According to r2SCAN+U, NaCaCrF₆ in P3̄1c, #163 has a V/N of 13.3 Å³/atom.

According to r2SCAN+rVV10, NaAlTe₂ in I4̄2d, #122 has a ΔE_f of -0.80 eV/atom.

According to r2SCAN+U, Rb₂CuMnF₆ in I4/mmm, #139 has a calculated density of 4.55 g/cm^3.

At the r2SCAN+U level, Fe3Si2O5(OH)4 in P31m (remark: the magnetic order is undecided) shows a maximum local magnetic moment of 3.44 μB, a μ_0M_s of 0.75 T and an energy by which FM order is favored over the best competing order of 0.0 meV per magnetic atom.